Simulation summary

Sr2Ga3 (space group Cmcm) by DFT (PBEsol) (remark: without LO-TO splitting) → highest-frequency Γ mode without LO–TO splitting 222 cm⁻¹